| Formula | Space group | Case | Method | Remark | CBM effective mass [mₑ] |
|---|---|---|---|---|---|
| BaGa₂O₇P₂ | R32 | - | N12 | doubtful: the cell's symmetry or starting geometry may have kept it from a lower structure | 1.86 |
| AgF₆Na₂Tl | R3 | (112̄0)-plane biaxial strain: -2% | DFT (PBEsol) | - | 0.57 |
| C₃H₂F₆O₄S₂ | P2₁ | external pressure of 4 GPa | PBEsol+D3(BJ) | doubtful | 4.57 |
| SiCl3At | Pmn21 | - | mTASK | - | 2.91 |
| CdTe₂Zn | P4̄m2 | +3% [110] uniaxial strain | DFT (PBEsol) | - | 0.07 |
| KAg2PCl6 | R3 | +3% biaxial strain in the (0001) plane | DFT (r2SCAN) | doubtful | 1.87 |
| C2H10N2Se5 | P21212 | - | HSE06+D3(BJ) | - | 1.33 |
| S₁₂WY₆ | R3̄ | (0001)-plane biaxial strain: -0.8% | GLLB-SC | - | 0.93 |
| C14H10Ga2Cl4O4 | P-1 | - | vdW-DF3-opt2 | doubtful | 4.88 |
| Sn3TeSe5 | R3 | - | r2SCAN+D3(BJ) | - | 0.30 |
| Al₂MgS₂Se₂ | C2 | - | DFT (r2SCAN) | - | 0.26 |
| SSe₂ | P1 | (001)-plane biaxial strain: -3.6% | DFT (LDA) | - | 0.39 |